Task: estimate the CCSD(T)//ωB97X-D3(BJ) result for the gas-phase dissociative electron attachment e⁻ + Se(vinyl) → Se + C2H3⁻ (remark: not checked against measurements).
Answer: 0 K thermochemical threshold energy 2.46 eV

Task: estimate the ωB97M-V//ωB97X-D3(BJ) result for the ZnH⁻ + H dissociation channel of electron attachment to an isolated ZnH2 molecule (remark: not checked against measurements).
Answer: 0 K thermochemical threshold energy 2.56 eV

Q: What does B2GP-PLYP-D3(BJ)//ωB97X-D3(BJ) give for AlH2⁺ formation from gas-phase AlH2F (e⁻ + AlH2F → AlH2⁺ + F + 2e⁻) (remark: not checked against measurements)?
A: The 0 K thermochemical threshold energy is 13.83 eV.

Q: What does CCSD(T)//ωB97X-D3(BJ) give for the gas-phase dissociative electron attachment e⁻ + Zr(OiPr) → Zr + OiPr⁻ (remark: not checked against measurements; an atom's spin-orbit lowering may be too small)?
A: The 0 K thermochemical threshold energy is 3.24 eV.

Task: estimate the B2GP-PLYP-D3(BJ)//ωB97X-D3(BJ) result for the gas-phase dissociative electron attachment e⁻ + CH3CO → CH2=C=O + H⁻ (parent molecule: acetyl radical) (remark: not checked against measurements).
Answer: 0 K thermochemical threshold energy 1.24 eV

Q: What does r2SCAN-D4//ωB97X-D3(BJ) give for the gas-phase dissociative electron attachment e⁻ + Si(vinyl)Cl → SiCl⁻ + C2H3 (remark: not checked against measurements)?
A: The 0 K thermochemical threshold energy is 1.99 eV.

Task: estimate the B2GP-PLYP-D3(BJ)//ωB97X-D3(BJ) result for F⁻ production by DEA to gas-phase HfF4(PH3) with HfF3(PH3) as the neutral fragment (remark: not checked against measurements).
Answer: 0 K thermochemical threshold energy 3.64 eV

Q: What does B2GP-PLYP-D3(BJ)//ωB97X-D3(BJ) give for the gas-phase dissociative ionization e⁻ + AlMe3(PH3) → AlMe3 + PH3⁺ + 2 e⁻ (remark: not checked against measurements)?
A: The 0 K thermochemical threshold energy is 10.13 eV.

Q: What does r2SCAN-D4//ωB97X-D3(BJ) give for the gas-phase ion-pair formation e⁻ + HNMe2 → NMe2⁺ + H⁻ + e⁻ (parent molecule: dimethylamine) (remark: not checked against measurements; a ground state's spin is unsure; the ion is taken intact, though it has a lower isomer)?
A: The 0 K thermochemical threshold energy is 11.62 eV.

Task: estimate the B2GP-PLYP-D3(BJ)//ωB97X-D3(BJ) result for the gas-phase dissociative ionization e⁻ + ZnEt(OSiH3) → Zn(OSiH3) + C2H5⁺ + 2 e⁻ (remark: not checked against measurements).
Answer: 0 K thermochemical threshold energy 11.04 eV

Task: estimate the r2SCAN-D4//ωB97X-D3(BJ) result for the gas-phase dissociative electron attachment e⁻ + CF2=C=CF2 → C3F3⁻ + F (parent molecule: tetrafluoroallene) (remark: not checked against measurements).
Answer: 0 K thermochemical threshold energy 3.11 eV

Q: What does PBE0-D3(BJ)//ωB97X-D3(BJ) give for the gas-phase dissociative ionization e⁻ + Ru(acac)(CO)2 → Ru(CO)2 + acac⁺ (rearranged) + 2 e⁻ (acac: acetylacetonato) (remark: not checked against measurements)?
A: The 0 K thermochemical threshold energy is 12.72 eV.